Calculated properties

Compound, Space group, Method, R2SCAN gap with the coupling [eV]
C₂H₂Cl₂N₂PbS₂, P2₁2₁2₁, r2SCAN + SOC, 2.84